* aqueous conversion of [Pb(HO2)(H2O2)(OH)] (distorted trigonal pyramidal, singlet, ligand bound by 1 O and 1 OH, protonated at O ×2 and coordinated O) to [Pb(HO2)2(H2O)] (trigonal pyramidal, singlet, ligand bound by 2 O, protonated at O ×2), balanced by liquid water; ligand, in any protonation state: peroxide: PBE0-D3(BJ)/SMD//B3LYP-D4 with no outer waters (remark: not checked against measurements) standard Gibbs free energy change at 25 °C 1.2 kJ mol⁻¹
* the aqueous conversion of [Cu(NH3)(OH)(H2O)3]⁺ (square pyramidal, doublet) to [Cu(NH3)(OH)(H2O)4]⁺ (octahedral, doublet), balanced by liquid water: LC-ωPBE-D3(BJ)/SMD//B3LYP-D4 with no outer waters (remark: not checked against measurements) standard Gibbs free energy change at 25 °C 13.4 kJ mol⁻¹
* the aqueous conversion of [Zn(OH)(H2O)5]⁺ (octahedral, singlet) to [Zn(OH)(H2O)4]⁺ (trigonal bipyramidal, singlet), balanced by liquid water: ωB97M-V/SMD//B3LYP-D4 with 12 explicit outer waters and a learned potential's vibrations (remark: not checked against measurements; unsure by about 10 kJ/mol) standard Gibbs free energy change at 25 °C 2.0 kJ mol⁻¹
* the aqueous conversion of [Co(C2H7NO)2(H2O)2]²⁺ (octahedral, quartet, ligand bound by 2 alcohol OH and 2 amine N, protonated at coordinated alcohol O ×2) to [Co(C2H7NO)2(H2O)4]²⁺ (octahedral, quartet, ligand bound by 2 amine N, protonated at alcohol O ×2), balanced by liquid water; ligand, in any protonation state: ethanolamine: LC-ωPBE-D3(BJ)/SMD//B3LYP-D4 with no outer waters (remark: not checked against measurements) standard Gibbs free energy change at 25 °C 52.6 kJ mol⁻¹